Calculated properties

Compound & Space group & Method & Remark & Mixing energy relative to SnGeO$_{4}$ and SiGeO$_{4}$ in the P21/c structure [meV per atom] \\
\hline
Ge$_{2}$O$_{8}$SiSn & P$\bar{1}$ & TPSS & doubtful: it includes the strain energy of another functional's geometry & 36.72 \\